Calculated properties

1. amorphous In-Ga-Zn-O (In:Ga:Zn = 4:1:1), O vacancy (charge +2): DFT-r2SCAN (remark: not checked against measurements; a learned potential made the glass; without the cell's charged background, about 0.2 eV higher per unit of positive charge; with the core hole its sign may differ; some sites include a lasting rearrangement of the glass) site-averaged initial-state chemical shift of the O 1s binding energy (mean for neighbouring O atoms up to 4 Å from the defect, relative to their own defect-free values, 16 defect sites) 0.21 eV, initial-state O 1s ⟨E$_{B}$(with defect) − E$_{B}$(without defect)⟩ over the same O atoms within 4 Å of the defect (minimum of 16 sites) -0.04 eV, maximum over 16 defect sites of the mean initial-state O 1s core-level binding-energy shift of O atoms within 4 Å of the defect, relative to the same atoms without the defect 0.52 eV
2. O-vacancy defect in an a-Ga-Zn-O film composition of Ga:Zn = 5:1 (atomic), E$_{F}$ at CBM, ½O$_{2}$ as reference state, 174-atom structure no. 3: HSE06 (relaxed in HSE06) (remark: a learned potential made the glass; not checked against measurements; corrected for the glass's own relaxation) combined formation (lowest) and long-range migration energy, E$_{f}$ + E$_{b}$, in the +2 charge state 4.76 eV